Calculated properties

| Compound | Space group | Functional | Remark | Result |
|---|---|---|---|---|
| orthorhombic NiInGe | Pbcm, No. 57 | DFT-r2SCAN | - | heat of formation -0.09 eV atom⁻¹ |
| monoclinic Hf3PtC2 | C2/m, No. 12 | DFT-r2SCAN | - | bulk modulus 200 GPa |
| orthorhombic Pt2P | Pna21, No. 33 | the learned potential PET-MAD, at its own relaxed structure and not DFT's | - | mean atomic volume of the MLFF-optimized structure 16.09 A^3/atom; ML-potential energy of formation for structures optimised with the same potential -0.397 eV atom⁻¹; ΔE_MLIP vs. competing phases (all phases MLIP-relaxed) 81 meV/atom |
| tetragonal CdFe2S4 | I-4, No. 82 | DFT-r2SCAN | - | density ρ 3.70 g/cm3; cohesive energy Ec 3.76 eV atom⁻¹ |
| AgV2O5 | Pnma | r²SCAN+U | the magnetic order is undecided | maximum local magnetic moment 0.70 Bohr magnetons; magnetic polarization J 0.11 T; energy of the lowest non-ferromagnetic order relative to the ferromagnetic state 0.0 meV per magnetic atom |
| rhombohedral MnIr2Al4 | R-3m, No. 166 | DFT-r2SCAN | - | heat of formation -0.85 eV atom⁻¹ |
| monoclinic Sr4SnO5 | Cm, No. 8 | DFT-r2SCAN | - | atomic volume 17.2 A^3/atom |
| tetragonal Cu2HfO4 | I41/a, No. 88 | r²SCAN+rVV10 | - | atomic volume 10.0 A^3/atom |